First-principles data

PBEsol predicts that CaYSb (#129) (remark: without LO-TO splitting) has an ω_max(Γ) of 187 1/cm.

HSE06 predicts that NbGa (Cmcm) (-1% biaxial strain in the (010) plane) has a lowest q = 0 optical phonon frequency ν_opt (minus sign if imaginary) of 87.17 1/cm.

HSE12s+SOC gives MgPtPdGe (#47) an average DOS within approximately ±0.2 eV of the Fermi level of 0.335 states/eV per atom and a mean Fermi speed of 8.386 10⁵ m/s.

WC predicts that wurtzite BeO (P63mc) has a calculated bandgap energy of 7.4 eV. As measured, it has a band gap of 10.6 eV.